## scandium iron silicide (ScFe2Si2) [Pbcm, orthorhombic]
r2SCAN results
shear modulus of elasticity: 114 GPa
E: 272 GPa

## thulium tantalum germanide (TmTaGe) [P4/nmm, tetragonal]
r2SCAN results
shear modulus of elasticity: 62 GPa
E: 160 GPa

## Ba2DyCu2CoO7 [Ima2, orthorhombic]
r2SCAN results
shear modulus of elasticity: 53 GPa
E: 136 GPa

## C40 vanadium digermanide
r2SCAN results
shear modulus of elasticity: 114 GPa
E: 271 GPa

## LaB5C [P4mm, tetragonal]
r2SCAN results
shear modulus of elasticity: 141 GPa
E: 341 GPa

## NaLi3GeO4 [I4/m, tetragonal]
r2SCAN results
shear modulus of elasticity: 22.7 GPa
E: 61.6 GPa

## C15 TiCr2
r2SCAN results
shear modulus of elasticity: 80 GPa
E: 212 GPa

## CdAlAsTe [R3m, rhombohedral]
r2SCAN+rVV10 results
shear modulus of elasticity: 25 GPa
E: 66 GPa

## zirconium iron silicide (Zr3Fe4Si4) [Immm, orthorhombic]
r2SCAN results
shear modulus of elasticity: 96 GPa
E: 238 GPa

## Ac2RuO6 [P21/c]
r2SCAN results
shear modulus of elasticity: 34 GPa
E: 89 GPa

## titanium gallium carbide (Ti4GaC2) [Cmcm, orthorhombic]
r2SCAN results
shear modulus of elasticity: 121 GPa
E: 296 GPa

## Zr5Ru19P12 [P-62m]
r2SCAN results
shear modulus of elasticity: 94 GPa
E: 250 GPa